| formula | symmetry | functional | heat of formation [eV atom⁻¹] | measured |
|---|---|---|---|---|
| Ga4V2O9 | P-3c1 | r2SCAN+U | -2.26 | - |
| cubic rubidium hexaiodostannate | - | r2SCAN+rVV10 | -1.00 | - |
| SrAu₂ | No. 74 | r²SCAN | -0.79 | - |
| Cu4ZrSe4 | I-42m | r²SCAN | -0.59 | - |
| KHCO3 | P21/c | r2SCAN+rVV10 | -1.66 | formation enthalpy -963.2 kJ/mol (298 K) |
| MnNiSi₂ | No. 11 | r²SCAN | -0.31 | - |
| SnVO₄ | No. 13 | HSE | -2.08 | - |
| NiAs-type BaO | P63/mmc | r2SCAN+rVV10 | -2.82 | BaO (Fm-3m): formation enthalpy -558.2 kJ/mol (298 K) |
| ZrSeS | No. 11 | r2SCAN+rVV10 | -1.68 | - |
| Mg₂Pd₅ | No. 12 | r²SCAN | -0.50 | - |
| PrMn₂Si₂B | No. 123 | r²SCAN | -0.48 | - |
| half-Heusler NbRuSb | F-43m | r²SCAN | -0.53 | - |